First-principles data

Formula & Symmetry & Method & Minimum principal strain per unit electric field along the polar axis [pC/N] & Maximum thickness-shear mode (TSM) coupling k² [%] & Largest thin-film transverse piezoelectric coefficient e31,f [C/m²] & Highest thin-film figure of merit for energy harvesting (e31,f²/ε) [GPa] \\
\hline
Li$_4$(PO$_4$)F & P2$_1$, no. 4 & DFT-r2SCAN & -4.0 & 9.5 & 0.60 & 6.8 \\
PNCl2 & Pna21 & r2SCAN+rVV10 & -1.0 & 1.0 & 0.04 & 0.0 \\
Li$_2$GeO$_3$ (lithium metagermanate) & Cmc2$_1$, no. 36 & DFT-r2SCAN & -5.7 & 11.4 & 0.74 & 7.4 \\